DFT results

Compound & Symmetry & Case & Theory & Remark & Result \\
\hline
diamond cubic silicon & - & beryllium on a lattice site, q = -2, defect density 1×10²⁰ cm⁻³, without phonon-carrier scattering & HSE06 (partly with r2SCAN force constants) + T-matrix and Boltzmann transport & the same calculation in r2SCAN missed its lab check on dopants that give free carriers & average inverse relaxation time for phonon-defect scattering at 1 THz (force-constant change ΔK only) 0.018 ns⁻¹; average inverse relaxation time for phonon-defect scattering at 1.5 THz (force-constant change ΔK only) 0.095 ns⁻¹; average inverse relaxation time for phonon-defect scattering at 2 THz (force-constant change ΔK only) 0.32 ns⁻¹; average inverse relaxation time for phonon-defect scattering at 3 THz (force-constant change ΔK only) 2.8 ns⁻¹; average inverse relaxation time for phonon-defect scattering at 4 THz (force-constant change ΔK only) 22 ns⁻¹; average inverse relaxation time for phonon-defect scattering at 6 THz (force-constant change ΔK only) 27 ns⁻¹ \\
alpha-gallium nitride & - & gallium–nitrogen divacancy (v$_\text{Ga}$–v$_\text{N}$), spin magnetic moments of 1 and 0 μB in charge states -1 and -2, respectively & DD-r2SCAN & - & generalized coordinate change ΔQ, charge states -1/-2 1.71 amu^½ Å; maximum ionic displacement between the -1 and -2 charge states 0.11 Å \\
amorphous InGaZnO$_4$ & - & In atom (bonded to 4 O; to 5 O without the defect; 2.52 Å from the defect) at an O vacancy (charge +2; the missing O was bonded to 3 In and 1 Ga; nearest metals Ga at 2.1 Å, In at 2.3 Å, In at 2.4 Å, In at 2.5 Å and Zn at 3.1 Å) & DFT-r2SCAN & not checked against measurements; a learned potential made the glass; includes a lasting rearrangement of the glass; without the cell's charged background, about 0.2 eV higher per unit of positive charge; with the core hole its sign may differ & initial-state ΔBE(In 1s) vs. the In mean in the defect-free film 0.46 eV; In 1s BE shift (initial state only, same atom, defective minus pristine) 0.60 eV \\
bare Ru(0001) & - & isopropoxodimethylaluminium adsorbed on a full inhibitor layer of aniline (bound by aniline → C6H6N* + ½ H2; 1.9 per nm²), 1.57 nm² cell, gas at 10 Pa & transition-state theory on optB88-vdW//r2SCAN+rVV10 & not checked against measurements; with estimated vibrations & log10(equilibrium coverage) of the molecularly adsorbed species at 250 °C, as a fraction of sites and with reactions neglected 0.0 \\
LiCaSn & P-6m2 & r2SCAN structure & r2SCAN + Boltzmann transport with a constant mean free path & this method missed its lab check & apparent carrier concentration from the magnitude of the mean Hall coefficient at 295 K 0.414 ×10²² cm⁻³; Hall mobility μ$_H$ at 295 K per nanometer of mean free path 4.29 cm²/(V s) \\
gaseous Ir(NO) & - & name: nitrosyliridium & B2GP-PLYP-D3(BJ)//ωB97X-D3(BJ) & not checked against measurements & VEA 1.24 eV; adiabatic electron affinity 1.26 eV; E(neutral) − E(anion) at the anion's equilibrium geometry 1.48 eV \\
intermediate in the aqueous oxidation of the Ge-Si bond of GeF3-SiH3 (a cluster model of SiGe) by HO2⁻ & - & 3 further explicit waters, etchant at 1 mol/L, multistep oxidation; at this point: with the bond broken and nothing in its place & ωB97M-V/SMD//B3LYP-D4 & - & IAO-derived charge of the germanium center 0.99 e; IAO atomic charge on the departing Si atom 1.02 e \\
*SiHCl$_2$ → *SiHCl + *Cl on CoSi$_2$(111) (Si-terminated) & - & - & r2SCAN+rVV10//rev-vdW-DF2 & the same calculation in rev-vdW-DF2 missed its lab check & E$_{TS}$ − E$_{IS}$, with the adsorbed reactant as initial state 0.17 eV \\
isolated Tc⁰–In⁰ atom pair & - & lowest state found, referenced to the free atoms & scalar-relativistic LDA & not checked against measurements & V(r = 0.8 Å) 581.6 eV; V(r = 0.9 Å) 354.4 eV; V(r = 1 Å) 225.0 eV; V(r = 1.1 Å) 146.3 eV; V(r = 1.2 Å) 95.76 eV; V(r = 1.3 Å) 62.63 eV \\
gas-phase ion-pair formation e⁻ + IrH(chd) → IrH⁻ + chd⁺ + e⁻ & - & chd: 1,3-cyclohexadiene & B2GP-PLYP-D3(BJ)//ωB97X-D3(BJ) & not checked against measurements; spin-contaminated & thermochemical threshold at 0 K 10.19 eV \\
a-GaZnO (Ga:Zn = 1:2) & - & O atom (neighbours Ga at 1.85 Å (which has 4 O), Zn at 2.02 Å (4 O), Zn at 2.03 Å (4 O), Zn at 2.20 Å (4 O); 2.89 Å from the defect) at an O vacancy (charge 0; the missing O was bonded to 2 Ga and 1 Zn; nearest metals Ga at 1.5 Å, Ga at 1.6 Å, Zn at 2.0 Å, Zn at 2.7 Å and Zn at 3.6 Å) & LAK on r2SCAN geometries & such values missed their lab check; a learned potential made the glass & C_Q (e²qQ/h) of ¹⁷O 3.46 MHz; quadrupole asymmetry parameter η 0.23 \\
trigonal diniobium nitride & P$\bar{3}$1m & Al$_\text{i}$ diffusion & RPBE on r2SCAN geometries & not checked against measurements & activation energy for migration within the (001) plane 1.66 eV; migration energy for three-dimensional diffusion 2.19 eV; dissolution energy of Al at the rate-limiting saddle point (reference: bulk aluminum) 6.59 eV; energy of the true interstitial relative to the lowest-energy configuration, in which it occupies a host site 0.31 eV; migration barrier for purely interstitial diffusion, without occupying a host lattice site 1.35 eV \\